{"compound": "CaPdGa11", "space_group": "P-1, #2", "system": "point defect V_Ga (q = 0) (7-fold site), supercell size: 26 atoms, reference: pure elements", "method": "HSE06", "remark": "doubtful: it includes the strain energy of another functional's geometry", "ΔEf [eV]": -0.06}